We ran PBEsol on SnGeSiO₆ (P312) (-4.5% biaxial strain in the (0001) plane) and found that its energy relative to the unstrained cell is 65.35 meV/atom and its mean in-plane stress, positive in tension is -25.40 GPa.

We ran PBEsol on Cu₂Au₄Sc₂B (I4/mmm) and found that its density of states within about 0.2 eV of the Fermi level is 0.462 states/eV per atom.

We ran PET-MAD-S 1.6+D3(BJ) (machine-learned potential) on BiCdSbF₈ (Cm) and found that its bulk modulus is 42 GPa.

When Ta2Nb3C2N3 (P-6m2) is calculated with MACE-MPA-0 (machine-learned potential), the shear modulus (Hill average) is 124.1 GPa, the Young's modulus (Hill average) is 332.8 GPa, the elastic constant C11 is 555.0 GPa, the elastic constant C12 is 258.2 GPa, the elastic constant C13 is 206.0 GPa and the elastic constant C33 is 679.6 GPa.

We ran r2SCAN+SOC on Al₂S₂Se (Cc) and found that its volume is 23 Å³ per atom.

We ran PET-MAD-S 1.6+D3(BJ) (machine-learned potential) on Au₂BrI (P4̄2₁m) and found that its shear modulus (Hill average) is 8.19 GPa, its Young's modulus (Hill average) is 21.68 GPa, its elastic constant C11 is 33.04 GPa, its elastic constant C12 is 15.72 GPa, its elastic constant C13 is 13.80 GPa and its elastic constant C33 is 31.55 GPa.

We ran LDA (VWN) on Cu2MnSiSe4 (I-42m) and found that its net magnetic moment is 0.6 μB per atom.

We ran PBEsol on NiInF₆ (R3̄) (+3% uniaxial strain along [0001], other dimensions held) (remark: doubtful; without LO-TO splitting) and found that its highest zone-center phonon frequency is 563 cm⁻¹.